Simulation summary

| Compound | Case | Method | Remark | Defect segregation energy, E_seg, from the Al3Sc bulk to the boundary (negative for attraction) [eV] |
|---|---|---|---|---|
| diffusion of the interstitial B along the Σ3 (112)[1-10] symmetric tilt grain boundary in L12 Al3Sc | - | r²SCAN | not checked against measurements | -1.20 |
| diffusion of the interstitial N along the coincidence interface of Al3Sc(111) with Si-terminated 3C-SiC(111) | matched at 4:13 surface cells, rotated by 13.9°, SiC strained by 4.1% and 4.1% | r²SCAN | this method missed its lab check; an idealized interface | -1.87 |